Computed values

Crystal	Symmetry	Theory	Result
Sc2CuAl3	Pmm2	r²SCAN	ρλ along the worst axis 19.3 ×10⁻¹⁶ Ω m²
Ta3Ru2Rh	P4/mmm	r²SCAN	ρλ along the worst axis 28.3 ×10⁻¹⁶ Ω m²
CuRh3O6	Cmmm	r²SCAN+U	ρλ along the worst axis 113 ×10⁻¹⁶ Ω m²
InMoPt6	P4/mmm	r²SCAN	ρλ along the worst axis 28.1 ×10⁻¹⁶ Ω m²; transport spin polarization Pt 54 %
Sc2Zr2Ir3	R-3m	r²SCAN	ρλ along the worst axis 29.9 ×10⁻¹⁶ Ω m²
WMoNi2	Pm	r²SCAN	ρλ along the worst axis 13.1 ×10⁻¹⁶ Ω m²
Al6Cu5Pd	Cmmm	r²SCAN	ρλ along the worst axis 17.7 ×10⁻¹⁶ Ω m²
Ga4Ir3	R-3m	r²SCAN	ρλ along the worst axis 22.6 ×10⁻¹⁶ Ω m²
Ca2Pt7InP3	I-4m2	r²SCAN	ρλ along the worst axis 161 ×10⁻¹⁶ Ω m²
Sc3Pd2Ga	P4/mmm	r²SCAN	ρλ along the worst axis 15.6 ×10⁻¹⁶ Ω m²
CGe3Sm5	P63/mcm	r²SCAN	ρλ along the worst axis 84.3 ×10⁻¹⁶ Ω m²
AuLa2Rh3	R-3m	r²SCAN	ρλ along the worst axis 16.0 ×10⁻¹⁶ Ω m²
Ca8ZnGa2	C2/m	r²SCAN	ρλ along the worst axis 94.4 ×10⁻¹⁶ Ω m²
GaNi16Y2	R3m	r²SCAN	ρλ along the worst axis 17.9 ×10⁻¹⁶ Ω m²; transport spin polarization Pt 59 %
Mg12In6Al	R-3	r²SCAN	ρλ along the worst axis 20.9 ×10⁻¹⁶ Ω m²
BaCoCu2Se4	Ama2	r²SCAN	ρλ along the worst axis 44.6 ×10⁻¹⁶ Ω m²; transport spin polarization Pt 55 %
MnTe4Ti	P2/m	r²SCAN+rVV10	ρλ along the worst axis 46.1 ×10⁻¹⁶ Ω m²; transport spin polarization Pt 27 %
MnNb2Rh9	P4/mmm	r²SCAN	ρλ along the worst axis 13.4 ×10⁻¹⁶ Ω m²; transport spin polarization Pt -12 %
Ti6WZn5	Cmmm	r²SCAN	ρλ along the worst axis 46.3 ×10⁻¹⁶ Ω m²
La3P4Pd4	Immm	r²SCAN	ρλ along the worst axis 138 ×10⁻¹⁶ Ω m²
Al2Ca3Pt2	Pbcm	r²SCAN	ρλ along the worst axis 66.5 ×10⁻¹⁶ Ω m²
CrIr2Ru6	C2/m	r²SCAN	ρλ along the worst axis 11.4 ×10⁻¹⁶ Ω m²
Sc2Zn9Zr	R-3m	r²SCAN	ρλ along the worst axis 18.1 ×10⁻¹⁶ Ω m²
Nd3Pd6Sb5	Pmmn	r²SCAN	ρλ along the worst axis 37.7 ×10⁻¹⁶ Ω m²